Simulation summary

With r2SCAN, we obtain for AgCu3Ti8 (space group P4/mmm) a mean Bader basin volume (Ti) of 13.3 Å³, a mean Bader basin volume (Cu) of 18.1 Å³ and a mean Bader basin volume (Ag) of 21.9 Å³.